Simulation summary

- Cd5SSe2Te2 [P1]: SCAN (remark: doubtful: it includes the strain energy of another functional's geometry) excess enthalpy over a mechanical mixture of I-4 Cd5STe4 and I-4 Cd5SSe4 6.073 meV per atom